* MnSeO3(100) surface [Pnma, orthorhombic], 12.0 Å film: HSE06 hybrid DFT (remark: not the ground state) electron affinity (EA) 3.23 eV
* PbCaTe2, (11-20) slab, about 9 Å thick ({110} on the underlying cubic axes): DFT-LDA electron affinity (EA) 3.39 eV
* Si3N4, (0001) slab, about 7 Å thick, with As for the outermost N: HSE06@PBE electron affinity (EA) 3.91 eV
* Ge2Si5C(100) surface [I-4, tetragonal], 5.3 Å film: GGA-PBEsol electron affinity (EA) 4.29 eV
* rhombohedral BiI3, 2D sheet, 3 layers: PBEsol+D3 electron affinity (EA) 4.04 eV
* SnZrS4 [P2/m, monoclinic], 2D sheet, 3 layers: PBE+D3(BJ) electron affinity (EA) 6.39 eV
* ordered Ge0.5Si0.5CrSe3 [R3, rhombohedral], 2D sheet, 2 layers: DFT-LDA electron affinity (EA) 5.12 eV
* SnHfO4(110) surface [I4_1/amd, tetragonal], 9.6 Å film: GGA-PBE electron affinity (EA) 5.24 eV
* ordered AlAs0.5Sb0.5(11-20) surface [P3m1, trigonal], 8.4 Å film: GGA-PBEsol electron affinity (EA) 3.88 eV
* ordered InSe0.5S0.5 [Pm, monoclinic], 2D sheet, 2 layers: r²SCAN+D3(BJ) electron affinity (EA) 4.43 eV
* α-SnO [P4/nmm, tetragonal], 2D sheet, 2 layers: DFT-LDA electron affinity (EA) 3.72 eV [expt.: SnO (P4/nmm): electron affinity = 3.8 eV (printed film about 4 nm thick, UPS)]
* ordered PbS0.5Se0.5(11-20) surface [R-3m, rhombohedral], 8.6 Å film: GGA-PBE electron affinity (EA) 3.43 eV
* MgSiO3(100) surface [C2/m, monoclinic], 20.7 Å film: GGA-PBEsol electron affinity (EA) 3.26 eV
* InAlSe3 [R32], (10-10) surface, 5.9 Å film: GGA-PBE electron affinity (EA) 4.41 eV
* ordered GeS0.2Te0.8(010) surface [Cm, monoclinic], 6.1 Å film: r2SCAN meta-GGA electron affinity (EA) 4.26 eV
* Hg2CdTe3(010) surface [Imm2, orthorhombic], 6.9 Å film: GGA-PBEsol electron affinity (EA) 4.09 eV
* Ge3Si [P63mc], (10-10) surface, 7.0 Å film, hydrogen-capped: PW91 electron affinity (EA) 3.62 eV
* GaBP2(11-20) surface [P3m1, trigonal], 5.2 Å film: SCAN electron affinity (EA) 5.32 eV
* AlGaInN3(11-20) surface [P3m1, trigonal], 6.6 Å film: GGA-PBE electron affinity (EA) 4.33 eV
* BN [P-6m2, hexagonal], 2D sheet, 3 layers: DFT-LDA electron affinity (EA) 1.82 eV [expt.: BN (cubic, F-43m): electron affinity = -0.3 eV]
* Cd2HgS2Se(11-20) surface [P3m1, trigonal], 8.5 Å film: DFT-LDA electron affinity (EA) 4.92 eV
* ordered In0.5Al0.5Sb(11-20) surface [P3m1, trigonal], 4.5 Å film: rSCAN electron affinity (EA) 3.78 eV
* WTe2, sheet: RPBE electron affinity (EA) 3.31 eV
* In4NP3(11-20) surface [R3m, rhombohedral], 8.1 Å film: r2SCAN meta-GGA electron affinity (EA) 4.45 eV
* Si2CGe(110) surface [I-42d, tetragonal], 8.8 Å film: HSE03 electron affinity (EA) 4.69 eV
* zinc-blende InSb [F-43m], (110) surface, 18.8 Å film: HSEsol electron affinity (EA) 4.21 eV [expt.: electron affinity = 4.59 eV (single crystal, (110) face, photoelectric threshold minus gap)]
* zinc-blende AlSb(110) surface, 4.4 Å film: HSEsol electron affinity (EA) 3.62 eV [expt.: electron affinity = 3.65 eV (single crystal, (110) face, photoelectric threshold minus gap)]
* MoSSe [P-3m1], sheet, 1 layer: HSE06@PBE (remark: doubtful) electron affinity (EA) 3.15 eV
* PbS, 2D sheet: revTPSS electron affinity (EA) 2.69 eV
* TiO2-II(100) surface [Pbcn, orthorhombic], 6.9 Å film: revPBE electron affinity (EA) 5.11 eV [expt.: TiO2 (rutile, P42/mnm): electron affinity = 4 eV]
* ordered GaSe0.5S0.5 [P3m1, trigonal], 2D sheet, 4 layers: DFT-LDA (remark: doubtful) electron affinity (EA) 4.84 eV
* Sc2O3(100) surface [C2/m, monoclinic], 11.3 Å film: MS2 electron affinity (EA) 2.38 eV